## In2TeS4 [C2/m], carriers: both
HSE06 results
minimum vertical separation between the two highest valence bands near the VBM (HSE06): 0.60 eV
heavier-carrier mean m* from HSE06: 1.424 mₑ

## Sr2Zn3O5 [Amm2], carriers: both
HSE06 results
minimum vertical separation between the two highest valence bands near the VBM (HSE06): 0.01 eV
heavier-carrier mean m* from HSE06: 4.386 mₑ